Crystal & Space group & Theory & k (film, λ = 365 nm) & Film refractive index at 365 nm \\
\hline
Zr$_{2}$CuSb$_{3}$ & P$\bar{4}$m2, tetragonal & r2SCAN, with independent particles & 2.69 & 3.34 \\
LiGdSn2 & Cmcm & r2SCAN, with independent particles & 2.99 & 2.57 \\